Computed values

Experiment gives unstrained Cu3AsS4 (enargite, Pmn21) a density of 4.5 g/cm³. Cu₃AsS₄ [No. 215] (biaxially strained by +2.4% in the (001) plane) was studied in r2SCAN, where its ρ equals 4.422 g/cm^3, its mean nearest-neighbour distance equals 2.286 Å, its shortest S–neighbor distance in the first coordination shell equals 2.281 Å, its d_max from S to its first coordination shell equals 2.313 Å and its strain perpendicular to the (001) plane equals -3.029 %.
Within r2SCAN, InGa₃NAs₃ [No. 38] is found to have a ρ of 5.562 g/cm^3, a mean nearest-neighbour distance of 2.286 Å, an a of 3.893 Å, a unit-cell parameter b of 7.822 Å, a c of 11.03 Å and an average distance from the N site to its 4 nearest neighbors of 2.156 Å.
Within r2SCAN, BaTaO₃ [No. 221] is found to have a ρ of 8.876 g/cm^3, a mean nearest-neighbour distance of 2.216 Å, an a of 4.092 Å and an average distance from the Ta site to its 6 nearest neighbors of 2.046 Å.
RhPdZnGa [No. 216] was studied in r2SCAN, where its ρ equals 10.43 g/cm^3, its mean nearest-neighbour distance equals 2.611 Å, its a equals 6.031 Å and its average distance from the Rh site to its 8 nearest neighbors equals 2.611 Å.
ordered Cd₀.₅Zn₀.₅Al₂O₄ [No. 216] was studied in r2SCAN, where its ρ equals 4.917 g/cm^3, its mean nearest-neighbour distance equals 1.935 Å, its a equals 8.237 Å and its average distance from the Al site to its 6 nearest neighbors equals 1.928 Å.
GePbCSn [No. 115] was studied in r2SCAN, where its ρ equals 7.335 g/cm^3, its mean nearest-neighbour distance equals 2.420 Å, its a equals 4.018 Å, its c equals 11.51 Å and its average distance from the Pb site to its 2 nearest neighbors equals 2.384 Å.
ZrV2CuN [P4/mmm] was studied in r2SCAN, where its ρ equals 6.698 g/cm^3, its mean nearest-neighbour distance equals 2.160 Å, its a equals 3.886 Å, its c equals 4.443 Å and its average distance from the V site to its 2 nearest neighbors equals 1.943 Å.
Within r2SCAN, ZrNi4Sn [F-43m] is found to have a ρ of 9.124 g/cm^3, a mean nearest-neighbour distance of 2.564 Å, an a of 6.866 Å and an average distance from the Sn site to its 16 nearest neighbors of 2.879 Å.
Within PBEsol, CTiV [No. 164] (SL with (m, n) = (4, 4)) is found to have a ρ of 5.260 g/cm^3, a mean nearest-neighbour distance of 2.044 Å, an a of 2.936 Å, a c of 18.75 Å, a V–neighbour distance averaged over the 3 closest atoms of 2.019 Å and a Ti–neighbour distance averaged over the 3 closest atoms of 2.083 Å.
Within PBEsol, GdTaSbO [No. 129] is found to have a ρ of 10.23 g/cm^3, a mean nearest-neighbour distance of 2.552 Å, an a of 3.987 Å, a c of 9.724 Å and an average distance from the Gd site to its 4 nearest neighbors of 2.277 Å.
Within r2SCAN+D3(BJ), AlPS4 [I222] is found to have a ρ of 2.131 g/cm^3, a mean nearest-neighbour distance of 2.083 Å, an a of 5.610 Å, a unit-cell parameter b of 5.633 Å, a c of 9.181 Å and a minimum nearest-neighbour distance for Al of 2.249 Å.
Gd₅YAg₄Al₂ [No. 139] was studied in PBEsol, where its ρ equals 8.079 g/cm^3, its mean nearest-neighbour distance equals 3.111 Å, its a equals 5.082 Å, its c equals 21.66 Å, its Y–neighbour distance averaged over the 8 closest atoms equals 3.125 Å and its Gd–neighbour distance averaged over the 8 closest atoms equals 3.115 Å.